Within MACE-MPA-0 (machine-learned potential), Nb₃Ti [Fm-3m, no. 225] (remark: without LO-TO splitting) is found to have an ω_max(Γ) of 210 cm-1.

Y2ScAu [Imm2] was studied in PET-OMAD-S (machine-learned potential), where its average volume per atom equals 24.6 Å³ per atom.